Al(CH3)Cp adsorbed on Al/Sc-terminated Al3Sc(111) by r2SCAN+rVV10//rev-vdW-DF2 (remark: the same calculation in rev-vdW-DF2 missed its lab check) -> formation energy (against Al(s), CH4(g) and H2(g)) 6.10 eV